| Crystal | Space group | Theory | Electronic density of states at the Fermi level N(E<sub>F</sub>) [per eV per atom] |
|---|---|---|---|
| Hf<sub>2</sub>Ga<sub>2</sub>Al | C2/m | r2SCAN meta-GGA | 0.40 |
| Sc<sub>2</sub>Pt<sub>3</sub>Al<sub>9</sub> | C2/c | r2SCAN meta-GGA | 0.26 |
| Ca<sub>2</sub>La<sub>2</sub>Mg<sub>3</sub> | Cmmm | r2SCAN meta-GGA | 0.66 |
| TaMoGaC | P-3m1 | r2SCAN meta-GGA | 0.43 |